DFT results

When an Al_Ga-Mn_Ga pair in hexagonal GaN (charge -1, spin 5/2, about C1 symmetry, nucleus: Mn with 4 N at 2.07 to 2.08 Å, part of the defect and with the most spin) is calculated with r2SCAN on HSE06 geometries (remark: transition-metal guests' couplings missed their lab check; the orbital term is left out, and may be large), the ⁵⁵Mn Fermi contact parameter is -74.8 MHz and the axial hyperfine constant b(⁵⁵Mn) (A∥ = A_iso + 2b) is 0.30 MHz.
When Mn_Hf in ZrHfO₄ [#7] (polar orthorhombic phase, Hf and Zr in alternate (001) planes, charge +1, spin 2, about C1 symmetry, nucleus: Mn with 6 O at 1.87 to 1.99 Å, part of the defect and with the most spin) is calculated with HSE06 (remark: transition-metal guests' couplings missed their lab check; a state with opposed spins is lower; the ground state is unsure; the orbital term is left out, and may be large), the ⁵⁵Mn Fermi contact parameter is -99.7 MHz and the axial hyperfine constant b(⁵⁵Mn) (A∥ = A_iso + 2b) is -6.09 MHz.